First-principles data

| formula | case | theory | remark | result |
|---|---|---|---|---|
| isolated neutral H–F diatomic system | lowest-energy electronic solution found, head-on encounter, energy as E_CM | scalar-relativistic r²SCAN | not checked against measurements | distance of closest approach r_0 at E = 1 eV 0.609 Å; distance of closest approach r_0 at E = 3 eV 0.582 Å; distance of closest approach r_0 at E = 10 eV 0.519 Å; distance of closest approach r_0 at E = 30 eV 0.4233 Å; distance of closest approach r_0 at E = 100 eV 0.2943 Å; distance of closest approach r_0 at E = 300 eV 0.1783 Å |
| isolated neutral Rh–La diatomic system | lowest-energy electronic solution found, head-on encounter, energy as E_CM | scalar-relativistic MP2 | not checked against measurements; less sure, as one determinant describes the pair poorly | distance of closest approach r_0 at E = 1000 eV 0.719 Å |
| isolated neutral Ta–W diatomic system | lowest-energy electronic solution found, head-on encounter, energy as E_CM | scalar-relativistic ωB97M-V | not checked against measurements | distance of closest approach r_0 at E = 300 eV 0.972 Å; distance of closest approach r_0 at E = 1000 eV 0.753 Å; distance of closest approach r_0 at E = 3000 eV 0.575 Å |
| an isolated pair of neutral Ca and Fe atoms | lowest electronic state found, head-on collision, by centre-of-mass energy | scalar-relativistic Hartree-Fock | not checked against measurements | distance of closest approach r_0 at E = 3 eV 2.175 Å; distance of closest approach r_0 at E = 10 eV 1.595 Å; distance of closest approach r_0 at E = 30 eV 1.222 Å; distance of closest approach r_0 at E = 100 eV 0.914 Å; distance of closest approach r_0 at E = 300 eV 0.696 Å; distance of closest approach r_0 at E = 1000 eV 0.4995 Å |
| isolated neutral C–Cd diatomic system | lowest-energy electronic solution found, head-on encounter, energy as E_CM | scalar-relativistic ωB97M-V | not checked against measurements | distance of closest approach r_0 at E = 1000 eV 0.4175 Å; distance of closest approach r_0 at E = 3000 eV 0.2676 Å |
| isolated neutral Sb–Re diatomic system | lowest-energy electronic solution found, head-on encounter, energy as E_CM | scalar-relativistic r²SCAN | not checked against measurements | distance of closest approach r_0 at E = 300 eV 0.998 Å; distance of closest approach r_0 at E = 1000 eV 0.748 Å; distance of closest approach r_0 at E = 3000 eV 0.551 Å |
| isolated neutral Ti–La diatomic system | lowest-energy electronic solution found, head-on encounter, energy as E_CM | scalar-relativistic r²SCAN | not checked against measurements; r2SCAN's free Ti atom has a configuration that isn't the lowest in CCSD(T); r2SCAN's free La atom has a configuration that isn't the lowest in CCSD(T) | distance of closest approach r_0 at E = 1 eV 1.857 Å; distance of closest approach r_0 at E = 3 eV 1.767 Å; distance of closest approach r_0 at E = 10 eV 1.601 Å; distance of closest approach r_0 at E = 30 eV 1.381 Å; distance of closest approach r_0 at E = 100 eV 1.104 Å |
| an isolated pair of neutral Xe and Ir atoms | lowest electronic state found, head-on collision, by centre-of-mass energy | scalar-relativistic r²SCAN | not checked against measurements | distance of closest approach r_0 at E = 300 eV 1.025 Å; distance of closest approach r_0 at E = 1000 eV 0.768 Å; distance of closest approach r_0 at E = 3000 eV 0.565 Å |
| isolated neutral C–Pb diatomic system | lowest-energy electronic solution found, head-on encounter, energy as E_CM | scalar-relativistic ωB97M-V | not checked against measurements | distance of closest approach r_0 at E = 300 eV 0.676 Å; distance of closest approach r_0 at E = 1000 eV 0.4647 Å; distance of closest approach r_0 at E = 3000 eV 0.3073 Å |
| isolated neutral Na–Ar diatomic system | lowest-energy electronic solution found, head-on encounter, energy as E_CM | scalar-relativistic r²SCAN | not checked against measurements | distance of closest approach r_0 at E = 1000 eV 0.3934 Å; distance of closest approach r_0 at E = 3000 eV 0.2385 Å |
| isolated neutral Ba–Hg diatomic system | lowest-energy electronic solution found, head-on encounter, energy as E_CM | scalar-relativistic PBE0 | not checked against measurements | distance of closest approach r_0 at E = 1 eV 2.702 Å; distance of closest approach r_0 at E = 3 eV 2.341 Å; distance of closest approach r_0 at E = 10 eV 1.947 Å; distance of closest approach r_0 at E = 30 eV 1.623 Å; distance of closest approach r_0 at E = 100 eV 1.304 Å; distance of closest approach r_0 at E = 300 eV 1.045 Å |
| an isolated pair of neutral Ru and In atoms | lowest electronic state found, head-on collision, by centre-of-mass energy | scalar-relativistic MP2 | not checked against measurements | distance of closest approach r_0 at E = 1 eV 1.976 Å; distance of closest approach r_0 at E = 3 eV 1.867 Å; distance of closest approach r_0 at E = 100 eV 1.199 Å; distance of closest approach r_0 at E = 300 eV 0.942 Å |